Simulation summary

Within r²SCAN, Fe2CoH in Immm is found to have a net magnetic moment of 1.77 μB per atom.

trigonal PaO2Cl in P-3m1, #164 was studied in DD-r2SCANH with spin-orbit coupling, where its calculated band gap equals 4.13 eV.

cubic ZrF3 in Pm-3m, #221 was studied in PBE, where its formation energy equals -3.33 eV per atom. When ZrF3 (phase not stated) is measured, the formation enthalpy is -1441.6 kJ/mol, or -3.7353 eV/atom.

Within r2SCAN+U, monoclinic K2Cr3SbO8 in P2_1/c, #14 is found to have a net magnetic moment of 0.00 μB per atom.

orthorhombic Ba3CuPdO5 in Imma, #74 was studied in r²SCAN, where its formation energy equals -2.00 eV per atom.

Within HSEsol, monoclinic Cs2CaSnBr6 in P2_1/c, #14 is found to have a volume of 36.9 Å³ per atom.

rhombohedral Cs4SrSn3Se9 in R3, #146 was studied in r2SCAN+rVV10, where its net magnetic moment equals 0.00 μB per atom.

Cs2LiLaBr6 in P-3m1 was studied in r2SCAN+rVV10, where its formation energy equals -2.08 eV per atom.

Within r²SCAN, cubic LuNi4GeB in F-43m, #216 is found to have a volume of 14.1 Å³ per atom.

trigonal NiMnI2 in P3m1, #156 was studied in r2SCAN+rVV10, where its formation energy equals -0.32 eV per atom.

SrPa2O6 in Pnma was studied in r²SCAN, where its formation energy equals -3.75 eV per atom.

Within r²SCAN, tetragonal CdMn2O4 in I4_1/a, #88 is found to have a density of 5.74 g/cm³ and a cohesive energy of 4.56 eV/atom. Experiment gives CdMn2O4 (I41/amd) a density of 5520 kg/m³.

Within PBE, unrelaxed, Mg4Ni3O8 in I4/mmm is found to have a mean altermagnetic splitting in PBE of 0.039 eV, a largest altermagnetic splitting in PBE of 0.24 eV and a largest site moment in PBE of 1.33 μB.

K2LiCrF6 in P4/mmm was studied in HSE06, where its net magnetic moment equals 0.00 μB per atom.

Within r²SCAN, cubic TaNbC2 in Fd-3m, #227 is found to have a net magnetic moment of 0.00 μB per atom.

TlPO3 in Pnma was studied in r2SCAN+rVV10, where its bulk modulus equals 29 GPa.

Within r²SCAN, tetragonal Ce2Ir2In in P4/mbm, #127 is found to have a calculated band gap of 0.00 eV.

BaCo2Si2 in I4/mmm was studied in PBEsol, where its net magnetic moment equals 0.00 μB per atom.

orthorhombic La2PtSi3 in Fddd, #70 was studied in r²SCAN, where its density equals 6.99 g/cm³, its energy above competing phases equals -72 meV/atom, its cohesive energy equals 5.69 eV/atom and its states at Fermi level equals 0.57 per eV per atom.

TeBr2Cl2 in I-42m was studied in HSE06, where its calculated least direct gap equals 3.62 eV.

orthorhombic BiInS3 in Pnma, #62 was studied in PBE, where its volume equals 25.3 Å³ per atom.

Within r2SCAN+rVV10, orthorhombic Cd3GaSb3 in Pca2_1, #29 is found to have a density of 6.51 g/cm³, an energy above competing phases of 45 meV/atom, a cohesive energy of 2.26 eV/atom and a states at Fermi level of 0.12 per eV per atom.

Within r²SCAN, rhombohedral CoMnF6 in R-3, #148 is found to have a largest atomic moment of 2.69 μB, a magnetisation of 0.00 T and a lead of parallel spins over the best other order of -21 meV per magnetic atom.

Within r2SCAN+rVV10, rhombohedral K3Ag2Te2Cl in R-3m, #166 is found to have a volume of 30.9 Å³ per atom.

monoclinic BaHgTe2 in C2/m, #12 was studied in r2SCAN+rVV10, where its net magnetic moment equals 0.00 μB per atom.

Within PBE, tetragonal GdRu4Si4 in P4/nmm, #129 is found to have a density of 8.25 g/cm³, an energy above competing phases of 83 meV/atom, a cohesive energy of 6.13 eV/atom and a states at Fermi level of 0.54 per eV per atom.

Within PBE, orthorhombic ThRuAl2 in Cmcm, #63 is found to have a volume of 19.7 Å³ per atom.

Na2MnB2O5 in Aea2 was studied in PBE, where its calculated least direct gap equals 1.86 eV.

S3O3F8 in P1 was studied in r2SCAN+D4, where its volume equals 14.1 Å³ per atom.

Within r²SCAN, orthorhombic La2GaSn2 in Pmc2_1, #26 is found to have a formation energy of -0.78 eV per atom.

monoclinic Bi3O4Br in P2/c, #13 was studied in r2SCAN+rVV10, where its net magnetic moment equals 0.00 μB per atom.

Within r2SCAN+rVV10, cubic CuS2 in Pa-3, #205 is found to have a calculated band gap of 0.00 eV. In the lab, CuS2 (Pa-3) shows a band gap of 0 eV (pyrite, a metal, no gap).